At the HSE06 level, Al substituting for Ge (site 2 of 3) in La2PdAu3Ge4 (P-4m2) (1 in 16) shows a density of states within about 0.4 eV of the Fermi energy of 0.350 states/eV per atom.
According to HSE06, Au substituting for Ga in chalcopyrite AgGaSe2 (I-42d) (1 in 8) has a theoretical max. energy gap near EF of 1.037 eV, a theoretical E_gap (HOMO-LUMO) of 0.000 eV and a largest single-site spin moment (m_max) of 0.000 Bohr magnetons. Experimentally, undoped AgGaSe2 (I-42d) has a band gap of 1.83 eV (direct).
According to MS-PBEl, monoclinic Nb6S16SnW (#6) (remark: doubtful: the average over energy may be far from the value at the Fermi level itself, and can even change the other way) has a density of states within about 0.4 eV of the Fermi energy of 0.613 states/eV per atom.
According to HSE06, the (001) surface of monoclinic dipotassium hexabromoosmate (#12) (film thickness 5.9 Å) has a largest single-site spin moment (m_max) of 1.481 Bohr magnetons.
At the LDA level, the (110) surface of chalcopyrite CuBSe2 (I-42d) (3.7 Å film) shows an electron affinity of 4.0 eV.
At the PBEsol level, the (100) surface of tetragonal Cu4Ni4Pt (#139) (film thickness 11.4 Å) (remark: doubtful: a missing or small moment may come from starting with too little spin, or none) shows a specific surface energy of 2.4 J/m^2.
According to r2SCAN, the (010) surface of monoclinic Ca6FO5 (#12) (film thickness 5.1 Å) has a work function φ of 2.4 eV.
According to HSE06, Pt3Au (P4/mmm) has a density of states within about 0.2 eV of the Fermi energy of 0.869 states/eV per atom.